Computed values

an isolated Ru adatom on Ru(0001) with in-surface Cr at a concentration of 1/4 ML was studied in PBEsol (remark: functionals disagree on its spin; the added element's arrangement is assumed), where its d(ad–Cr), shortest, most stable site equals 2.13 Å, its adatom z coordinate at its ground-state site, with the clean surface's topmost atom at z = 0 equals 1.61 Å, its Bader charge in the ground-state adsorption site equals -0.20 e and its absolute Hirshfeld spin moment of the adatom at its most stable site equals 0.00 μ_B.